Calculated properties

Formula & Space group & System & Theory & Minimum direct G0W0 band gap (HSE06 starting point) [eV] & Excess of the smallest direct quasiparticle bandgap over the fundamental one in one-shot GW from HSE06 [eV] \\
\hline
Li4Ag5CuCd4In10S24 & P-4, tetragonal & start: HSE06 & G0W0 from HSE06 & 1.27 & 0.00 \\
ScInSe2 & P63/mmc, hexagonal & start: HSE06 & G0W0 from HSE06 & 2.16 & 1.26 \\